Calculated properties

rhombohedral Cs$_{3}$Gd$_{2}$Br$_{9}$ (space group R-3c, rhombohedral) was studied in r2SCAN+rVV10, where its Bader partial charge averaged over Cs sites equals 0.87 e, its Bader partial charge averaged over Gd sites equals 1.97 e and its Bader partial charge averaged over Br sites equals -0.73 e.
Within r2SCAN, tetragonal Pd$_{2}$TaIn (space group P4/mmm, tetragonal) is found to have a N(E$_{F}$) of 0.63 per eV per atom.
rhombohedral Hf$_{2}$RhAl$_{3}$ (space group R-3m, rhombohedral) was studied in r2SCAN, where its shortest Rh–Al distance equals 2.58 Å and its shortest Hf–Al distance equals 2.99 Å.
Within r2SCAN, hexagonal La$_{10}$Sn$_{3}$Te$_{3}$ (space group P-62m, hexagonal) is found to have a total spin magnetization with SOC of 3.42 μB per formula unit.
Within r2SCAN, tetragonal VPdAu (space group I4mm, tetragonal) (remark: metallic, and in good metals electrons carry most of the heat) is found to have a ratio of bulk to shear moduli (K/G) of 2.67, a longitudinal wave velocity of 4.29 km/s, a shear wave velocity of 2.15 km/s, a Debye velocity of 2.41 km/s, a Debye characteristic temperature of 287 K and a κ$_{min}$ of 0.77 W/m·K.
Within r2SCAN, orthorhombic SrYAl$_{3}$O$_{7}$ (space group Cmm2, orthorhombic) is found to have a mean Sr Bader volume of 16.9 Å³, a mean Y Bader volume of 13.1 Å³, a mean Al Bader volume of 3.5 Å³ and a mean O Bader volume of 16.4 Å³.
TlAgB2Br8 (space group R-3) was studied in r2SCAN+rVV10, where its Bader partial charge averaged over Tl sites equals 0.75 e, its Bader partial charge averaged over Ag sites equals 0.56 e, its Bader partial charge averaged over B sites equals 1.50 e and its Bader partial charge averaged over Br sites equals -0.54 e.
Within r2SCAN+rVV10, monoclinic La$_{4}$Bi$_{2}$N$_{2}$S (space group C2/m, monoclinic) (remark: metallic, and in good metals electrons carry most of the heat) is found to have a ratio of bulk to shear moduli (K/G) of 1.95, a longitudinal wave velocity of 3.26 km/s, a shear wave velocity of 1.80 km/s, a Debye velocity of 2.00 km/s, a Debye characteristic temperature of 197 K and a κ$_{min}$ of 0.42 W/m·K.
monoclinic La$_{3}$NTeSe (space group P2$_{1}$/m, monoclinic) was studied in r2SCAN+rVV10, where its stiffness matrix element C$_{46}$ equals 3.0 GPa.
Within r2SCAN+rVV10, rhombohedral bismuth sulphide (Bi$_{2}$S$_{3}$) (space group R-3c, rhombohedral) is found to have a hole effective mass in the ab plane of 0.27 m₀ and an effective hole mass along the crystallographic c axis of 0.78 m₀.
Within r2SCAN, Rb2KPdF6 (space group I4/m) is found to have a formation energy from the elements of -2.5 eV per atom.
trigonal Mg$_{4}$V$_{2}$O$_{9}$ (space group P-3c1, trigonal) was studied in r2SCAN, where its ratio of bulk to shear moduli (K/G) equals 2.37, its longitudinal wave velocity equals 8.30 km/s, its shear wave velocity equals 4.31 km/s, its Debye velocity equals 4.83 km/s, its Debye characteristic temperature equals 669 K and its κ$_{min}$ equals 2.0 W/m·K.
Within r2SCAN+rVV10, monoclinic In$_{8}$Te$_{12}$S$_{3}$ (space group C2/c, monoclinic) is found to have a formation energy from the elements of -0.5 eV per atom.
Within r2SCAN, hexagonal Mg$_{2}$Co$_{3}$Si (space group P6$_{3}$/mmc, hexagonal) is found to have a normalized volume derivative of the magnetic moment, (V/M)(dM/dV) of 0.81 and a bulk modulus of elasticity of 125 GPa.
Within r2SCAN, orthorhombic RuCu$_{5}$Zn$_{6}$ (space group Immm, orthorhombic) is found to have an interband ε$_{2}$ at 0.5 eV of 97, an interband ε$_{2}$ at 0.75 eV of 73, an interband ε$_{2}$ at 1 eV of 46, an interband ε$_{2}$ at 1.25 eV of 34, an interband ε$_{2}$ at 1.5 eV of 28 and an interband ε$_{2}$ at 2 eV of 16.
orthorhombic Hg$_{2}$(HF$_{2}$)F$_{3}$ (space group Cmcm, orthorhombic) was studied in r2SCAN, where its volume per atom equals 18 Å3/atom.
RuRh2Pt (space group R-3m) was studied in r2SCAN, where its average interband ε₂ between 800 and 2500 nm equals 101.
rhombohedral Hf$_{2}$VFe$_{3}$ (space group R-3m, rhombohedral) was studied in r2SCAN, where its calculated band gap including spin-orbit coupling equals 0.00 eV.
Within r2SCAN+rVV10, CsPbAlTe3 (space group Cmcm) is found to have a formation energy from the elements of -0.8 eV per atom.
Within HSE06, cubic ordered Hg$_{0.125}$Cd$_{0.875}$Te (space group F-43m, cubic) is found to have a calculated band gap including spin-orbit coupling of 0.98 eV.
Within r2SCAN, orthorhombic HoZn$_{2}$ (space group Imma, orthorhombic) is found to have an absorption cross section per particle volume (C$_{abs}$/V) for a small sphere immersed in water, 400 to 700 nm of 25 μm²/μm³ and an absorption cross section per particle volume (C$_{abs}$/V) for a small sphere immersed in water, 700 to 1350 nm of 5.6 μm²/μm³.
Within r2SCAN, tetragonal CaNi$_{9}$Si$_{2}$ (space group I4$_{1}$/amd, tetragonal) is found to have an interband ε$_{2}$ at 0.5 eV of 80, an interband ε$_{2}$ at 0.75 eV of 59, an interband ε$_{2}$ at 1 eV of 48, an interband ε$_{2}$ at 1.25 eV of 36, an interband ε$_{2}$ at 1.5 eV of 31 and an interband ε$_{2}$ at 2 eV of 23.
Within r2SCAN, orthorhombic La$_{2}$Pd$_{4}$Sn$_{3}$ (space group Cmce, orthorhombic) is found to have a plasma frequency ω$_{p}$ of 2.79 eV, a square root of the mean-square Fermi velocity of 4.28 ×10⁵ m/s, a product of resistivity and mean free path of 29.1 ×10⁻¹⁶ Ω m², an ω$_{p}$,min of 2.30 eV, an ω$_{p}$,max of 3.13 eV and a figure of merit ρλ along the optimal transport axis of 24.5 ×10⁻¹⁶ Ω m².
Within r2SCAN, tetragonal Ba$_{5}$PdAu$_{4}$ (space group P4/mmm, tetragonal) is found to have an unscreened Drude plasma energy of 4.51 eV, a minimum principal-axis bare plasma energy ħω_p,min of 4.19 eV, a lowest plasmon frequency of 8.83 eV, an absorptance averaged over the solar spectrum in the opaque limit of 50 %, a visible light transmission (VLT) through a 10 nm film of 43 % and a spectral extent of optical hyperbolicity of 0.00 eV.